Simulation summary

pristine Ru(0001) compared to a-HfO2 with a surface OH density of 6.7 per nm², initial uptake of tetrakis(dimethylamido)hafnium after the inhibitor thiophene (100 Pa; a layer with a one-molecule gap in each cell wherever it stays), 10 Pa precursor partial pressure; transition-state theory on rev-vdW-DF2//r2SCAN+rVV10 (no better than guessing on published processes) (remark: this method missed its lab check on sticking probabilities; first steps on ideal surfaces, not a film's selectivity; one patch of a glass that a learned potential made; this approach missed its lab check on selectivity; uptake on Ru(0001) may be too high); log10 of the ratio of the uptake rate on Ru(0001) to that on HfO2 at 150 °C -0.4; log10 of the ratio of the uptake rate on Ru(0001) to that on HfO2 at 250 °C -2.2; log10 of the ratio of the uptake rate on Ru(0001) to that on HfO2 at 350 °C -3.4